r²SCAN+rVV10 gives the reaction In-O + HCl → In-Cl + H-O of one molecule with one In-O bond in amorphous In2O3 (at one 2.33 Å bond picked for a low transition state, with the attacked In bonded to 6 O, and the leaving O to 4 In at angles of 105°, 120° and 134° to the bond) (remark: this method missed its lab check on reaction energies; a learned potential made the glass; other bonds change too; the search is unsure in glasses with a metal; the molecule falls apart with no barrier; includes a lasting rearrangement of the glass) a free energy of reaction (each gas at 1 bar, 25 °C) of 0.51 eV, a free energy of reaction (each gas at 1 bar, 400 °C) of 1.13 eV and a free energy of reaction (each gas at 1 bar, 900 °C) of 1.94 eV.
r²SCAN+rVV10 predicts that the reaction Ga-O + H2O → Ga-OH + H-O of one molecule with one Ga-O bond in a-InGaZnO4 (at one 2.13 Å bond picked for a low transition state, with the attacked Ga bonded to 5 O, and the leaving O to 2 Zn, 1 In and 1 Ga at angles of 93°, 121° and 129° to the bond) (remark: this method missed its lab check on reaction energies; a learned potential made the glass; other bonds change too; the search is unsure in glasses with a metal; the molecule falls apart with no barrier) has a free energy of reaction (each gas at 1 bar, 25 °C) of 0.14 eV, a free energy of reaction (each gas at 1 bar, 400 °C) of 0.83 eV and a free energy of reaction (each gas at 1 bar, 900 °C) of 1.72 eV.
r²SCAN+rVV10 gives the reaction Zn-O + HF → Zn-F + H-O of one molecule with one Zn-O bond in a-ZnSnO3 (at one 2.07 Å bond picked for a low transition state, with the attacked Zn bonded to 4 O, and the leaving O to 3 Zn and 1 Sn at angles of 97°, 111° and 125° to the bond) (remark: this method missed its lab check on reaction energies; a learned potential made the glass; other bonds change too; the search is unsure in glasses with a metal; the molecule falls apart with no barrier; includes a lasting rearrangement of the glass) a free energy of reaction (each gas at 1 bar, 25 °C) of -0.20 eV, a free energy of reaction (each gas at 1 bar, 400 °C) of 0.36 eV and a free energy of reaction (each gas at 1 bar, 900 °C) of 1.10 eV.
r²SCAN+rVV10 gives the reaction Si-O + H2S → Si-SH + H-O of one molecule with one Si-O bond in amorphous SiO2 with one OH group to six Si (modelled as Si36O75H6) (at one 1.61 Å bond picked as typical, with the attacked Si bonded to 4 O, and the leaving O to 2 Si at an angle of 150° to the bond) (remark: this method missed its lab check on reaction energies; the glass is a bond-switching model) a free energy of reaction (each gas at 1 bar, 25 °C) of 2.26 eV, a free energy of reaction (each gas at 1 bar, 400 °C) of 2.88 eV and a free energy of reaction (each gas at 1 bar, 900 °C) of 3.65 eV.